First-principles data

compound, symmetry, case, method, remark, result
YInGaN3, P2_1, "(100) surface, 10.6 Å thick layer", HSE06, -, electron affinity χ 3.94 eV
Y4Zr2As5P, Cm, -, r²SCAN, -, D(E) averaged from about 0.4 eV below to about 0.4 eV above EF 0.284 states/eV per atom
MgY3Pd2CuAl2, Amm2, "(010) surface, 6.2 Å thick layer", HSE06, -, D(E) averaged from about 0.2 eV below to about 0.2 eV above EF 0.577 states/eV per atom
Pt2Ni3, I4/mmm, "(110) surface, 5.7 Å thick layer", HSEsol, doubtful: it includes the strain energy of another functional's geometry, surface formation energy 2.07 J/m2
Pd4Si, -, "slab model of the (101) surface, thickness ≈ 9 Å", vdW-DF2, -, D(E) averaged from about 0.2 eV below to about 0.2 eV above EF 0.424 states/eV per atom
V3Cr5, Im-3m, -, PBEsol, -, D(E) averaged from about 0.4 eV below to about 0.4 eV above EF 0.757 states/eV per atom
Sc5RhIn4, P4/mmm, "(110) surface, 8.9 Å thick layer", r²SCAN, -, surface formation energy 1.16 J/m2
TiMo2Se6, P3m1, "Sb on the Se site (Sb_Se) (site 6 of 6), substitution level 1/24", r2SCAN+rVV10, -, substitution energy E_sub 2.01 eV
ZnHfN2, R-3m, -, PBEsol, -, harmonic mean of the directional hole effective masses 0.486 m_e; c11 296.0 GPa; c12 80.58 GPa; c13 98.69 GPa; c33 495.5 GPa
ordered HfS1.5Se0.5, P-3m1, "ultrathin sheet, thickness 1 layer", rev-vdW-DF2, -, ionization energy 6.27 eV
CaSn2, R-3m, "(11-20) surface, 11.1 Å thick layer", MS0, doubtful: it includes the strain energy of another functional's geometry, surface formation energy 0.81 J/m2
Ta2TiVFe2, C2/m, -, PBEsol, -, mean atomic volume 13.8 A^3/atom